Computed values

1. Ti4RhPd (P4/mmm): AM05 electronic density of states near the Fermi level (within about 0.2 eV) 0.701 states/eV per atom
2. V$_{4}$ZnAlN$_{2}$ (P$\bar{6}$m2): TM (remark: doubtful: the cell isn't fully relaxed) electronic density of states near the Fermi level (within about 0.2 eV) 0.612 states/eV per atom